Q: What does DFT (LDA) give for the point defect Y_{Zr} in tetragonal dizirconium silicide [I4/mcm, No. 140] (6.25% Y substitution)?
A: The electronic density of states near the Fermi level (within about 0.4 eV) is 0.695 states/eV per atom.

Q: What does DFT-r2SCAN give for a tetragonal Al2GaMn(100) slab [I4/mmm, No. 139] (7.5 Å thick)?
A: The mean nearest-neighbour distance is 2.709 Å, the separation of the film's two opposite outermost atomic planes is 5.961 Å and the shortest interatomic distance is 2.672 Å.

Q: What does DFT-r2SCAN give for a rhombohedral ZnPtSrBa(11-20) slab [R3m, No. 160] (4.4 Å thick)?
A: The theoretical bandgap energy is 0.00 eV.

Task: estimate the DFT-PBEsol result for the point defect As_{Si} (site 1 of 4) in trigonal Ge3Si [P3m1, No. 156] (sublattice concentration 1/12) (remark: doubtful).
Answer: net spin magnetization integrated over the cell 0.250 Bohr magnetons and maximum spin magnetic moment on a single atom 0.019 Bohr magnetons

Task: estimate the optB88-vdW result for a monoclinic Ga4InNAs4(010) slab [Cm, No. 8] (7.8 Å thick).
Answer: conduction band minimum below the vacuum level 4.19 eV

Task: estimate the DFT-r2SCAN result for a neutral Se vacancy (next to 1 Cd, 1 Mg and 2 Zn) in MgCd2ZnSe4 [Pm] (32-atom cell, from the pure elements).
Answer: formation enthalpy 3.62 eV

Task: estimate the HISS result for tetragonal In4Zr5Hf [P4/mmm, No. 123].
Answer: theoretical bandgap energy 0.00 eV

Q: What does PET-OMat-S (machine-learned potential) give for the point defect Al_{Ni}^{0} (4-fold site) in tetragonal Al2Ni2Y [I4/mmm, No. 139] (pure-element reservoirs, 30-atom supercell)?
A: The formation enthalpy is 0.42 eV.